First-principles data

F6GeLiNa (space group P312) by r2SCAN+SOC => effective mass of electrons 0.70 m₀
BrI2K (space group P6_3/mmc) by PBEsol => effective mass of electrons 0.71 m₀